At the SCAN+rVV10 level, Pt1 S3 Se1 Zr1 (space group #8) (remark: doubtful: it includes the strain energy of another functional's geometry) shows a formation energy per atom of -1.08 eV atom⁻¹.
According to vdW-DF-C09, Cl10 Ge4 H6 Sn4 (space group #2) (remark: doubtful: it includes the strain energy of another functional's geometry) has a formation energy per atom of -0.50 eV atom⁻¹.
According to rVV10, Rh2 Si2 U1 (space group #139) has a formation energy per atom of -0.79 eV atom⁻¹.
According to DFT (PBEsol), Pb2 S7 Zn5 (space group #160) has a formation energy per atom of -0.65 eV atom⁻¹.
At the DFT (r2SCAN) level, Co1 Ir4 Pd3 Sr8 (space group #160) shows a formation energy per atom of -0.31 eV atom⁻¹.
According to DFT (LDA), cubic Laves phase UIr2 (remark: doubtful) has a formation energy per atom of -0.44 eV atom⁻¹.
According to MACE-MPA-0 (machine-learned potential), VPtGa (space group Cmcm) has a formation energy per atom of -0.50 eV atom⁻¹.
At the DFT (r2SCAN) level, Ag2 As1 Bi1 Cs4 (space group #38) shows a formation energy per atom of -0.46 eV atom⁻¹.